Computed values

## V2FePt2 (C2/m)
r2SCAN results
calculated fundamental gap including spin–orbit effects: 0.00 eV

## orthorhombic Cu2OSe (Cmcm)
HSE06 results
calculated VBM–CBM gap: 0.00 eV

## orthorhombic Ba3Ga3Ir2 (Cmcm)
r2SCAN results
real relative permittivity (n² − k²) at 633 nm: -1.3
imaginary part of the dielectric constant at a wavelength of 633 nm: 17

## RbPbCuF6 (Imma)
r2SCAN+U results
shortest Cu–F distance: 1.88 Å
shortest Pb–F distance: 2.39 Å
shortest Rb–F distance: 2.82 Å